Computed values

bare W(110), reaction Ru(dmbd)(CO)3 → Ru(dmbd)(CO)2* + CO* (dissociative adsorption; dmbd = 2,3-dimethylbutadiene), 1.13 nm² cell by transition-state theory on RPBE//r2SCAN+rVV10 (remark: r2SCAN+rVV10 missed its lab check on barriers) → log10 k_ads→TS (k in s⁻¹) at 100 °C 6.1, log10 k_ads→TS (k in s⁻¹) at 200 °C 7.6, log10 k_ads→TS (k in s⁻¹) at 300 °C 8.5, log10 k_ads→TS (k in s⁻¹) at 400 °C 9.2
Si(001)-(2×1) with SB steps having rebonded edges and H passivation away from the reaction site, reaction H2Se(g) → SeH* + H* (dissociative adsorption) at two neighbouring rebonded atoms at a step's foot (bare Si and bare Si), 4.73 nm² cell by transition-state theory on r2SCAN+rVV10 (remark: this method missed its lab check on barriers) → log10 k_ads→TS (k in s⁻¹) at 800 °C 11.6
bare iridium (111) facet, etch step O2(g) → O (on 1 Ir) + O (on 3 Ir) (O2 breaking its O-O bond), 1.02 nm² cell by transition-state theory on RPBE//r2SCAN+rVV10 (remark: not checked against measurements) → log10 k_ads→TS (s⁻¹) at 25 °C, adsorbed state as reactant 10.1, log10 k_ads→TS (s⁻¹) at 250 °C, adsorbed state as reactant 11.4
TiN(111), with a full layer of O in the places of the next N, and H on one O in three, reaction O-H* + MoO2Cl2 → O-MoO2Cl* + HCl (first ligand exchange), 0.93 nm² cell by transition-state theory on rev-vdW-DF2//r2SCAN+rVV10 (remark: r2SCAN+rVV10 missed its lab check on barriers; the path was followed in a higher electronic state) → log10 k_ads→TS (k in s⁻¹) at 400 °C 7.5
otherwise H-covered 4H-SiC(0001) with bilayer steps, reaction SiH3* + H* → SiH2* + H2(g) (elimination from an adsorbed fragment; the group's H leaves with the other site's H, and its Si atom bonds to that site) at two neighbouring atoms of a step's edge (C-SiH3 and C-H), 2.62 nm² cell by transition-state theory on ωB97M-V//r2SCAN+rVV10 (remark: not checked against measurements) → log10 of the rate constant in s⁻¹ from the start of the path at 1100 °C 0.8, log10 of the rate constant in s⁻¹ from the start of the path at 1350 °C 2.8, log10 of the rate constant in s⁻¹ from the start of the path at 1600 °C 4.3
beta-Si3N4 (0001) surface, 6.0 NH2/nm² + 6.0 NH/nm², reaction N-BCl2* + NH3 + NH3 → N-BCl(NH2)* + NH3·HCl (co-reactant's ligand exchange; following N-H* + BCl3 → N-BCl2* + HCl; the grafted B is bonded to one NH of the surface), 1.50 nm² cell by transition-state theory on ωB97M-V//r2SCAN+rVV10 (remark: r2SCAN+rVV10 missed its lab check on barriers; the products lie above the transition state) → log10 k_ads→TS (k in s⁻¹) at 100 °C 6.5, log10 k_ads→TS (k in s⁻¹) at 200 °C 7.8, log10 k_ads→TS (k in s⁻¹) at 300 °C 8.7, log10 k_ads→TS (k in s⁻¹) at 400 °C 9.3
2×1-reconstructed Ge(001), otherwise Cl-terminated, reaction H* + H* → H2(g) (recombinative desorption) at the two atoms of one dimer (Ge-H and Sn-H), 2.56 nm² cell by transition-state theory on rev-vdW-DF2//r2SCAN+rVV10 (remark: r2SCAN+rVV10 missed its lab check on barriers; the surface rearranged as it relaxed) → log k (base 10, s⁻¹), 300 °C 1.5, log k (base 10, s⁻¹), 400 °C 3.3, log k (base 10, s⁻¹), 500 °C 4.7
ScF3(100) at its fivefold site, ligand transfer F* + BCl3 → Cl* + BFCl2, which hands Cl to a top Sc atom (originally bonded to 5 F), 1.62 nm² cell by transition-state theory on rev-vdW-DF2//r2SCAN+rVV10 (remark: r2SCAN+rVV10 missed its lab check on barriers; a higher saddle may lie on the way; a lower path may exist; the products lie above the transition state; the saddle covers only a later part of the step) → log10 k_ads→TS (s⁻¹) at 150 °C, adsorbed state as reactant 10.1, log10 k_ads→TS (s⁻¹) at 250 °C, adsorbed state as reactant 10.7, log10 k_ads→TS (s⁻¹) at 350 °C, adsorbed state as reactant 11.1
amorphous SiO2 with 4.1 OH per nm², reaction O-H* + SiH3(NiPr2) → O-SiH3* + HNiPr2 (first ligand exchange), 1.45 nm² cell by transition-state theory on r2SCAN+rVV10 (remark: this method missed its lab check on barriers; one patch of a glass that a learned potential made; the products lie above the transition state; the reference surface relaxed to a lower form) → log10 k_ads→TS (k in s⁻¹) at 100 °C 8.2, log10 k_ads→TS (k in s⁻¹) at 200 °C 9.0, log10 k_ads→TS (k in s⁻¹) at 300 °C 9.6, log10 k_ads→TS (k in s⁻¹) at 400 °C 9.9
otherwise H-covered Ge(001)-2×1, reaction SnH3* → SnH* + H2(g) (elimination from an adsorbed fragment; the group's H leaves with one of its own H atoms) at the two atoms of one dimer (Ge-SnH3 and Ge-H), 2.56 nm² cell by transition-state theory on r2SCAN+rVV10 (remark: not checked against measurements; a higher saddle may lie on the way; a lower path may exist; the surface rearranged as it relaxed) → log k (base 10, s⁻¹), 300 °C 1.3, log k (base 10, s⁻¹), 400 °C 3.1, log k (base 10, s⁻¹), 500 °C 4.3
clean Si(001)-2×1, reaction Ga (second layer) + Si (top layer) → Ga (top layer) + Si (second layer) (direct exchange between the top two layers; the two bonded atoms swap places directly, with no adatom or vacancy to help), 2.36 nm² cell by transition-state theory on r2SCAN+rVV10 (remark: not checked against measurements; a bare dimer is flat rather than buckled in some state; its electronic state is in doubt) → log k (base 10, s⁻¹), 400 °C 3.7, log k (base 10, s⁻¹), 600 °C 5.9, log k (base 10, s⁻¹), 800 °C 7.3, log k (base 10, s⁻¹), 1000 °C 8.3
InAs(110) surface without adsorbates, reaction Si (adatom) + In (top layer) → Si (top layer) + In (adatom) (an adatom's exchange into the top layer), 1.57 nm² cell by transition-state theory on r2SCAN+rVV10 (remark: not checked against measurements) → log k (base 10, s⁻¹), 400 °C 9.0, log k (base 10, s⁻¹), 550 °C 9.6, log k (base 10, s⁻¹), 700 °C 10.1